{"compound": "B3 beryllium selenide", "method": "AMSET without the carriers' screening of phonons (r2SCAN's bands fitted to HSE06's, with spin-orbit coupling)", "AMSET-calculated hole mobility μ_h at 600 K [cm²/(V s)]": 44, "AMSET-calculated p-type power factor maximized over carrier concentration at 600 K [μW/(cm K²)]": 15.3, "p-type Seebeck coefficient S (10¹⁹ cm⁻³, 600 K, AMSET) [uV/K]": 376, "p-type zT_max at 600 K for an assumed κ_lat": 0.56, "hole mobility μ_h at 600 K along the second-highest-mobility axis (AMSET) [cm²/(V s)]": 44, "hole POP scattering rate at 600 K (undoped crystal) [per ps]": 58.6}